With GGA-PBEsol, we obtain for tetragonal Y4CPb2 in I4/mmm, no. 139 a minimum optical phonon frequency ω_min at the Γ point (imaginary modes negative) of 64.26 cm-1.
With rev-vdW-DF2, we obtain for trigonal Sb2Ga2SSe5 in P-3m1, no. 164 (+0.5% uniaxial strain along [11-20]) an average volume per atom of 24 Å³ per atom.
With PBEsol+SOC, we obtain for Cr2NiCu in P4/mmm a magnetization M of 0.0 μ_B/atom.
With optPBE-vdW, we obtain for orthorhombic Ti4C3O in Cmmm, no. 65 (remark: doubtful: it includes the strain energy of another functional's geometry) a heat of formation of -1.5 eV/atom.
Calculations on FePtPdNi in Pmm2 (-3.6% biaxial strain in the (100) plane) with AM05 yield a calculated bandgap energy of 0.0 eV.
Calculations on trigonal CuPt4Ag3 in P3m1, no. 156 with MACE-MPA-0 (machine-learned potential) yield a C44 of 26.73 GPa, a νH of 0.374, a longitudinal sound velocity vl (polycrystalline) of 3.681 km/s, a transverse sound velocity vt of the polycrystalline aggregate of 1.652 km/s and an elastic-constant Debye temperature TD of 220.0 K.
With PBE+U, we obtain for tetragonal Ba3Co2O6 in I4/mmm, no. 139 a magnetization M of 0.0 μ_B/atom.
Calculations on tetragonal Sr4TeSe3 in I4/mmm, no. 139 with AM05 (remark: doubtful: it includes the strain energy of another functional's geometry) yield a relative energy vs. P4/mmm ordering of 2.367 meV per atom.
Calculations on tetragonal YTiPt6 in P4/mmm, no. 123 (+3.38% shear strain between [110] and [001]) with HSE03 yield a calculated bandgap energy of 0.0 eV.
With HSE06+D3, we obtain for rhombohedral silver(I) cyanide in R3m, no. 160 (+1% biaxial strain in the (11-20) plane, other dimensions held) a calculated bandgap energy of 4.8 eV.
With TPSS, we obtain for SnWMoS6 in P3m1 an average DOS within approximately ±0.2 eV of the Fermi level of 0.274 states/eV per atom.
With LDA, we obtain for tetragonal Ga4P3Sb in I-42m, no. 121 a heat of formation of -0.3 eV/atom.
With HISS, we obtain for orthorhombic Hf3ZrO8 in Amm2, no. 38 a calculated bandgap energy of 7.0 eV.
With GGA-PBEsol, we obtain for rhombohedral ZnSnCl6 in R-3, no. 148 an average volume per atom of 23 Å³ per atom.
Calculations on Ag2Ni in P-3m1 with HSE yield a calculated bandgap energy of 0.0 eV.
With PBEsol+DMFT, we obtain for Y3Ni2MnAl3 in P-62m (-0.75% biaxial strain in the (0001) plane) a largest paramagnetic-state d-shell local moment at long times of 2.717 Bohr magnetons and an instantaneous d-shell moment (maximum over sites) of 3.047 Bohr magnetons.
With GGA-PBEsol, we obtain for hexagonal LaNiGe in P63/mmc, no. 194 a heat of formation of -0.7 eV/atom.
Calculations on tetragonal Ba6MgLi in I4/mmm, no. 139 with HSE yield an average DOS within approximately ±0.2 eV of the Fermi level of 1.149 states/eV per atom, an arithmetic mean of the Voigt and Reuss shear moduli of 7.19 GPa, an aggregate Young's modulus Y (VRH) of 17.37 GPa, a C11 of 17.45 GPa, a C12 of 5.61 GPa and a C13 of 6.79 GPa.
With GGA-PBEsol, we obtain for cubic LiCoC4O4 in P-43m, no. 215 (at 8 GPa) an average volume per atom of 15 Å³ per atom.
With HSEsol, we obtain for tetragonal Mn2IrCo2PtAl2 in P-4m2, no. 115 an average DOS within approximately ±0.2 eV of the Fermi level of 0.323 states/eV per atom, a spin polarization around the Fermi energy of -18.63 % and a maximum site-projected spin moment of 3.858 Bohr magnetons.
With r²SCAN, we obtain for monoclinic TaTiNbMo3 in P21/m, no. 11 a calculated bandgap energy of 0.0 eV.
With AM05, we obtain for cubic Cs2KVI6 in Fm-3m, no. 225 a spin polarization around the Fermi energy of 100 % and a maximum site-projected spin moment of 2.173 Bohr magnetons.
With rVV10, we obtain for tetragonal Mn3FeNi4 in P4/mmm, no. 123 an average DOS within approximately ±0.2 eV of the Fermi level of 0.763 states/eV per atom, a spin polarization around the Fermi energy of -51.60 %, an arithmetic mean of the Voigt and Reuss shear moduli of 62.04 GPa, an aggregate Young's modulus Y (VRH) of 165.0 GPa, a C11 of 242.8 GPa and a C12 of 80.63 GPa.
With LDA, we obtain for orthorhombic C2HCl5 in Pnma, no. 62 (at 1 GPa) a conduction-band effective mass of 2.24 mₑ.